formula  case  theory  remark  result
zircon (ZrSiO₄)  interstitial potassium atom (Kᵢ), in the lowest form on its migration path  PBEsol  not checked against measurements  lowest principal value of the elastic dipole (positive if it expands the crystal) (charge +1, Fermi level at the valence band top) 7.7 eV; middle principal value of the elastic dipole (positive if it expands the crystal) (charge +1, Fermi level at the valence band top) 22.8 eV; highest principal value of the elastic dipole (positive if it expands the crystal) (charge +1, Fermi level at the valence band top) 24.0 eV
(110) ZnF₂  reaction Zn(PMe3)2* + 2 F* → Zn vacancy + ZnF2(PMe3)2(g) at a top Zn atom (originally bonded to 5 F), 1.65 nm² cell  ωB97M-V//r2SCAN+rVV10  not checked against measurements; a state may be metastable  desorption energy of the etch product 3.67 eV